When the CoPd (10-10) surface (P6_3/mmc) (6.9 Å film) is calculated with MACE-MPA-0 (machine-learned potential), the surface energy per unit area is 1.48 J/m^2.
When the wurtzite BN (10-10) surface (8.8 Å film) is calculated with PET-OMat-S (machine-learned potential), the surface energy per unit area is 2.03 J/m^2.
We ran PBE+U on the Na2MnCl4 (010) surface (Pbam) (6.0 Å film) (remark: doubtful: it includes the strain energy of another functional's geometry) and found that its surface energy per unit area is 0.22 J/m^2.
When the ordered Hf0.5Zr0.5O2 (010) surface (Pmmn) (3.5 Å film) is calculated with LDA, the surface energy per unit area is 1.21 J/m^2.
We ran WC on the rock-salt TiN (110) surface (Fm-3m) (4.5 Å film) (remark: doubtful: it includes the strain energy of another functional's geometry) and found that its surface energy per unit area is 3.11 J/m^2.
We ran LDA on the LaAuSb2 (100) surface (P4/nmm) (6.6 Å film) and found that its surface energy per unit area is 0.98 J/m^2.
We ran PBE on the NaBiTe2 (11-20) surface (R-3m) (6.8 Å film) and found that its surface energy per unit area is 0.44 J/m^2.
We ran PW91 on the AlSb (110) surface (F-43m) (19.8 Å film) (remark: doubtful: it includes the strain energy of another functional's geometry) and found that its surface energy per unit area is 0.56 J/m^2.